With r2SCAN, we obtain for arsenic incorporated on the oxygen sublattice in B1 baria (1/16 substitution) a substitutional energy of 5.77 eV.